Calculated properties

- Ti2VPd9 in P4/mmm, neutral V-on-Ti antisite, 48-atom cell: r2SCAN average outward displacement of the defect's nearest neighbors 0.009 angstrom, maximum host-atom displacement 0.028 angstrom